DFT results

Q: What does rev-vdW-DF2 give for the band of the symmetric C-H stretch of CH3 bonded to O (one mode per cell) at the reacting site after the step O-H* + SiMe3(OMe) → O-SiMe2(OMe)* + CH4 on a-SiO2 surface at a coverage of 4.1 OH/nm² (1.5 nm² supercell) (remark: such values missed their lab check in r2SCAN+rVV10; one small patch, and a learned potential made the glass; the product may have lower forms)?
A: The band position (harmonic approximation) is 2936 cm-1.